Al-substituted α-Ga₂O₃ (R-3c) ([Al] = 2.6×10²¹ cm⁻³, 6.25% of Ga sites), periodic dopants in charge state q = 0, undoped lattice parameters from r2SCAN, w/o SOC / LAK on r²SCAN geometries (remark: not checked against measurements) / VBM energy of the doped crystal relative to the pristine VBM, after alignment at the host cores 0.018 eV / Bloch character retained by the valence band edge 97 % / Al contribution to the valence band maximum 0.1 % / ΔEC on doping (host-core aligned) 0.077 eV / spectral weight PKm(k) of the conduction band edge state 99 % / Al contribution to the conduction band minimum 1.4 %
BAs (F-43m) with Cd on 3.12% of the B sites (1.1×10²¹ cm⁻³), periodic array of neutral dopants, at the undoped r2SCAN lattice, no spin-orbit coupling / TASK on r²SCAN geometries (remark: not checked against measurements) / VBM energy of the doped crystal relative to the pristine VBM, after alignment at the host cores 0.368 eV / Bloch character retained by the valence band edge 73 % / Cd contribution to the valence band maximum 7.8 % / ΔEC on doping (host-core aligned) 0.070 eV / spectral weight PKm(k) of the conduction band edge state 94 % / Cd contribution to the conduction band minimum 1.7 %
MgZnO₂ (Pmc2₁) with 1.56% H on the O site, 6.6×10²⁰ H atoms/cm³, ordered alloy, periodic array of neutral dopants, site beside 2 Mg and 2 Zn, at the undoped r2SCAN lattice, site symmetry m, no spin-orbit coupling / r2SCAN meta-GGA (remark: not checked against measurements; another form is close in energy, and other methods may prefer it) / VBM energy of the doped crystal relative to the pristine VBM, after alignment at the host cores -0.015 eV / Bloch character retained by the valence band edge 92 % / H contribution to the valence band maximum 0.0 % / ΔEC on doping (host-core aligned) 0.083 eV / spectral weight PKm(k) of the conduction band edge state 97 % / H contribution to the conduction band minimum 1.4 %
Pb-substituted R3m InGaZnO₄ (In-site fraction 6.25%, dopant density 7.7×10²⁰ cm⁻³), Ga and Zn ordered into separate layers, periodic impurities in the neutral charge state, lattice vectors from r2SCAN before doping, SOC off / TASK on r²SCAN geometries (remark: not checked against measurements) / VBM energy of the doped crystal relative to the pristine VBM, after alignment at the host cores 0.004 eV / Bloch character retained by the valence band edge 99 % / Pb contribution to the valence band maximum 0.0 % / minority-spin VBM minus majority-spin VBM 0.004 eV
Ia-3 In₂O₃ with 4.8×10²⁰ Sb atoms/cm³ occupying 1.56% of the In positions, charge-neutral periodic doping, site bonded to 6 oxygen atoms, cell fixed to the undoped r2SCAN lattice, no spin-orbit interaction / LAK on r²SCAN geometries (remark: not checked against measurements) / VBM energy of the doped crystal relative to the pristine VBM, after alignment at the host cores -0.017 eV / Bloch character retained by the valence band edge 92 % / Sb contribution to the valence band maximum 0.0 % / ΔEC on doping (host-core aligned) -0.109 eV / spectral weight PKm(k) of the conduction band edge state 97 % / Sb contribution to the conduction band minimum 2.7 %
indium-doped P6₃mc GaN with 1.39% substitution on the gallium sublattice (6.1×10²⁰ dopant atoms/cm³), periodic dopants in charge state q = 0, undoped lattice parameters from r2SCAN, w/o SOC / TASK on r²SCAN geometries (remark: not checked against measurements) / VBM energy of the doped crystal relative to the pristine VBM, after alignment at the host cores 0.005 eV / Bloch character retained by the valence band edge 99 % / In contribution to the valence band maximum 0.5 % / ΔEC on doping (host-core aligned) -0.021 eV / spectral weight PKm(k) of the conduction band edge state 100 % / In contribution to the conduction band minimum 1.1 %
Cl_Se-doped wurtzite CdSe (P63mc, 1.39% of Se sites, 2.4×10²⁰ cm⁻³), non-SOC calculation, ordered array of charge-neutral dopants, undoped r2SCAN+rVV10 cell parameters / LAK on r²SCAN geometries (remark: not checked against measurements) / VBM energy of the doped crystal relative to the pristine VBM, after alignment at the host cores -0.024 eV / Bloch character retained by the valence band edge 98 % / Cl contribution to the valence band maximum 0.1 % / ΔEC on doping (host-core aligned) -0.042 eV / spectral weight PKm(k) of the conduction band edge state 99 % / Cl contribution to the conduction band minimum 0.5 %
Ti-substituted R3m InGaZnO₄ (Zn-site fraction 4%, dopant density 4.9×10²⁰ cm⁻³), Ga and Zn ordered into separate layers, periodic impurities in the neutral charge state, lattice vectors from r2SCAN before doping, SOC off / r2SCAN meta-GGA (remark: not checked against measurements) / VBM energy of the doped crystal relative to the pristine VBM, after alignment at the host cores -0.021 eV / Bloch character retained by the valence band edge 82 % / Ti contribution to the valence band maximum 0.1 % / ΔEC on doping (host-core aligned) -0.019 eV / spectral weight PKm(k) of the conduction band edge state 99 % / Ti contribution to the conduction band minimum 0.2 %